Calculated properties

We ran PET-OMat-S (machine-learned potential) on TiTcPtAl in F-43m and found that its lowest optical phonon frequency at Γ (imaginary shown as negative) is 188.8 cm⁻¹. We ran r2SCAN on EuNi2Ga in P63/mmc and found that its lowest optical phonon frequency at Γ (imaginary shown as negative) is 44.28 cm⁻¹. When RaMgAsH in P3m1 is calculated with PET-MAD-S 1.6 (machine-learned potential), the lowest optical phonon frequency at Γ (imaginary shown as negative) is 79.87 cm⁻¹. We ran PET-OMat-S (machine-learned potential) on Ta5Al in C2/m and found that its lowest optical phonon frequency at Γ (imaginary shown as negative) is 71.46 cm⁻¹. We ran SevenNet-0 (machine-learned potential) on Sr3Zn2Sn2 in Immm and found that its lowest optical phonon frequency at Γ (imaginary shown as negative) is 34.19 cm⁻¹. When Ti2CuAl in P21/m is calculated with PET-MAD-S 1.6 (machine-learned potential), the lowest optical phonon frequency at Γ (imaginary shown as negative) is 120.2 cm⁻¹. When yttrium iron garnet (Y3Fe5O12) is calculated with SevenNet-0 (machine-learned potential), the lowest optical phonon frequency at Γ (imaginary shown as negative) is 90.62 cm⁻¹. We ran PET-OMat-S (machine-learned potential) on ordered Cs0.5Rb0.5BaP in P-4m2 and found that its lowest optical phonon frequency at Γ (imaginary shown as negative) is 32.01 cm⁻¹.